Computed values

Crystal	System	Functional	Result
pre-reactive complex for the protonolysis reaction Ta(CH3)3Cl2 + N2H4 → Ta(NH2NH)(CH3)3Cl + HCl in the gas phase	singlet	ωB97X-D3(BJ)	H-Cl distance (bond that the reaction forms) 2.65 Å; H-Cl Mayer bond order (bond that the reaction forms) 0.02
the transition state of the gas-phase protolysis MoOCl4 + CH3CH2OH → MoO(CH3CH2O)Cl3 + HCl	singlet path	ωB97X-D3(BJ)	H-Cl distance (forming bond) 1.51 Å; H-Cl Mayer bond order (forming bond) 0.57
pre-reaction complex of the gas-phase protolysis HfCl4 + (CH3)2NNH2 → Hf(CH3N(CH3)NH)Cl3 + HCl	singlet	ωB97X-D3(BJ)	H-Cl distance (bond that the reaction forms) 2.82 Å; H-Cl Mayer bond order (bond that the reaction forms) 0.00
transition state for protolytic elimination of HCl from RuCl4 + (CH3)2NNH2 to form Ru(CH3N(CH3)NH)Cl3 in the gas phase	singlet path	ωB97X-D3(BJ)	H-Cl distance (forming bond) 1.45 Å; H-Cl Mayer bond order (forming bond) 0.68
the transition state of the gas-phase protolysis SiH2Cl2 + CH3C(O)OH → SiH2ClOC(CH3)(O) + HCl	singlet path	ωB97X-D3(BJ)	H-Cl distance (forming bond) 1.98 Å; H-Cl Mayer bond order (forming bond) 0.20
transition state of the gas-phase protolysis Ti(N(CH3)2)2Cl2 + HCOOH → Ti(N(CH3)2)2(HCOO)Cl + HCl	singlet path	ωB97X-D3(BJ)	H-Cl distance (forming bond) 1.39 Å; H-Cl Mayer bond order (forming bond) 0.74
reactant complex of the protolysis reaction SnCl2 + HN(CH3)2 → Sn(N(CH3)2)Cl + HCl in the gas phase	singlet	ωB97X-D3(BJ)	H-Cl distance (bond that the reaction forms) 2.98 Å; H-Cl Mayer bond order (bond that the reaction forms) 0.00
reactant complex of the gas-phase protolysis Mo((CH3)3CN)2Cl2 + HCOOH → Mo((CH3)3CN)2(HCOO)Cl + HCl	singlet	ωB97X-D3(BJ)	H-Cl distance (bond that the reaction forms) 2.07 Å; H-Cl Mayer bond order (bond that the reaction forms) 0.14
the transition state of the gas-phase protolysis RuHCl3 + H2 → RuH2Cl2 + HCl	singlet path	ωB97X-D3(BJ)	H-Cl distance (forming bond) 1.55 Å; H-Cl Mayer bond order (forming bond) 0.42
intermediate in the gas-phase protonolysis reaction Mo(NH2)3Cl2 + NH3 → Mo(NH2)4Cl + HCl	doublet, whose only reacting bonds are the old H-N and the new Mo-N, off the path	ωB97X-D3(BJ)	H-Cl distance (bond that the reaction forms) 2.08 Å; H-Cl Mayer bond order (bond that the reaction forms) 0.22